Calculated properties

We ran DFT-HSE06 on Mn1 O6 Os1 Sb2 [P2$_{1}$/c] and found that its calculated energy gap is 1.39 eV.
We ran DFT-HSE06 on Fe1 Li4 O6 Si1 [C2] and found that its calculated energy gap is 3.40 eV.